| compound | case | method | remark | Arrhenius activation energy of molecular desorption (250 °C) [eV] | log10 of the prefactor of molecular desorption in s⁻¹ (250 °C) | log10 of the rate constant of molecular desorption in s⁻¹ (150 °C) | log10 of the rate constant of molecular desorption in s⁻¹ (250 °C) | log10 of the rate constant of molecular desorption in s⁻¹ (350 °C) |
|---|---|---|---|---|---|---|---|---|
| amorphous HfO2 with 6.7 OH per nm² | diethylzinc adsorbed on a full inhibitor layer of (dimethylamino)trimethylsilane (bound by SiMe3(NMe2) + H* → SiC3H9* + C2H7N; 2.5 per nm²), less one molecule per cell,, 1.19 nm² cell | transition-state theory on r2SCAN+rVV10 | not checked against measurements; one patch of a glass that a learned potential made; with estimated vibrations | 0.98 | 18.0 | 6.3 | 8.6 | 10.1 |